First-principles data

## SSb₃Zr₅ (P6₃/mcm)
Eliashberg theory (on r²SCAN's linear response, with PBEsol's spin-orbit correction) results
product of λ and the phonons' mean square energy in r2SCAN, with any correction for spin-orbit coupling: 157 meV²
logarithmic mean energy of the phonons that couple in r2SCAN, with any correction for spin-orbit coupling: 14.1 meV

## O₂Y₂Zn (I4/mmm)
r²SCAN results
product of λ and the phonons' mean square energy in r2SCAN, with any correction for spin-orbit coupling: 149 meV²
logarithmic mean energy of the phonons that couple in r2SCAN, with any correction for spin-orbit coupling: 13.7 meV

## ZrMoP (P-62m)
r²SCAN results
product of λ and the phonons' mean square energy in r2SCAN, with any correction for spin-orbit coupling: 210 meV²
logarithmic mean energy of the phonons that couple in r2SCAN, with any correction for spin-orbit coupling: 23.8 meV

## CGaTa₂ MAX phase (P6₃/mmc)
Eliashberg theory (on r²SCAN's linear response, with PBEsol's spin-orbit correction) results
product of λ and the phonons' mean square energy in r2SCAN, with any correction for spin-orbit coupling: 510 meV²
logarithmic mean energy of the phonons that couple in r2SCAN, with any correction for spin-orbit coupling: 18.6 meV

## Al₆Ca₂Zn₃ (P6̄2m)
r²SCAN results
product of λ and the phonons' mean square energy in r2SCAN, with any correction for spin-orbit coupling: 195 meV²
logarithmic mean energy of the phonons that couple in r2SCAN, with any correction for spin-orbit coupling: 21.0 meV

## anti-CdI2-type dititanium monoxide
r²SCAN results
product of λ and the phonons' mean square energy in r2SCAN, with any correction for spin-orbit coupling: 338 meV²
logarithmic mean energy of the phonons that couple: 33.2 meV

## Sc₃Se₂Si (C2/c)
r²SCAN results
product of λ and the phonons' mean square energy in r2SCAN, with any correction for spin-orbit coupling: 147 meV²
logarithmic mean energy of the phonons that couple: 22.9 meV

## Tb3P2Se (P-3m1)
r²SCAN results
product of λ and the phonons' mean square energy in r2SCAN, with any correction for spin-orbit coupling: 89 meV²
logarithmic mean energy of the phonons that couple in r2SCAN, with any correction for spin-orbit coupling: 17.8 meV

## As₂SSc₃ (Immm)
r²SCAN results
product of λ and the phonons' mean square energy in r2SCAN, with any correction for spin-orbit coupling: 155 meV²
logarithmic mean energy of the phonons that couple in r2SCAN, with any correction for spin-orbit coupling: 24.7 meV

## Sc4N3 (R-3m)
r²SCAN results
product of λ and the phonons' mean square energy in r2SCAN, with any correction for spin-orbit coupling: 399 meV²
logarithmic mean energy of the phonons that couple in r2SCAN, with any correction for spin-orbit coupling: 41.0 meV

## CoSn-type InNi
r²SCAN results
product of λ and the phonons' mean square energy in r2SCAN, with any correction for spin-orbit coupling: 57 meV²
logarithmic mean energy of the phonons that couple in r2SCAN, with any correction for spin-orbit coupling: 15.3 meV

## Si₄Ti₃Zr₂ (P2₁/c)
r²SCAN results
product of λ and the phonons' mean square energy in r2SCAN, with any correction for spin-orbit coupling: 260 meV²
logarithmic mean energy of the phonons that couple: 27.3 meV

## AlC₃Ti₄ (P6₃/mmc)
r²SCAN results
product of λ and the phonons' mean square energy in r2SCAN, with any correction for spin-orbit coupling: 331 meV²
logarithmic mean energy of the phonons that couple in r2SCAN, with any correction for spin-orbit coupling: 37.3 meV

## AuBaGeZn₂ (I4mm)
Eliashberg theory (on r²SCAN's linear response, with PBEsol's spin-orbit correction) results
product of λ and the phonons' mean square energy in r2SCAN, with any correction for spin-orbit coupling: 60 meV²
logarithmic mean energy of the phonons that couple: 9.0 meV

## Hf₃N₄Sc₂ (P3̄m1)
Eliashberg theory (on r²SCAN's linear response, with PBEsol's spin-orbit correction) results
product of λ and the phonons' mean square energy in r2SCAN, with any correction for spin-orbit coupling: 564 meV²
logarithmic mean energy of the phonons that couple in r2SCAN, with any correction for spin-orbit coupling: 23.7 meV

## B₂MoTi (Amm2)
r²SCAN results
product of λ and the phonons' mean square energy in r2SCAN, with any correction for spin-orbit coupling: 332 meV²
logarithmic mean energy of the phonons that couple: 37.7 meV